Calculated properties

Crystal, Space group, Functional, Hydrogenic donor binding energy [meV], aB* of a hydrogen-like donor [angstrom], Effective static dielectric constant seen by a point charge
tetragonal ScInS3, "I4_1md, no. 109", DFT-r2SCAN, 34.1, 16.1, 13.1
NaSbTe2, R-3m, r²SCAN+rVV10, 1.4, 110.0, 52.2
monoclinic Cs3InO3, "P2_1/c, no. 14", DFT-r2SCAN, 69.9, 9.8, 11.2
tetragonal Zn2SnSiP4, "I-4, no. 82", DFT-r2SCAN, 41.2, 14.4, 12.1
monoclinic K3Al2As3, "P2_1/m, no. 11", DFT-r2SCAN, 35.2, 18.7, 11.1
Lu2Sn2O7, Fd-3m, DFT-r2SCAN, 13.2, 25.0, 21.7
orthorhombic Y2ZnS4, "Pnma, no. 62", r²SCAN+rVV10, 90.2, 6.28, 12.8
monoclinic ZnAl2Se2S2, "C2, no. 5", r²SCAN+rVV10, 91.2, 9.9, 7.9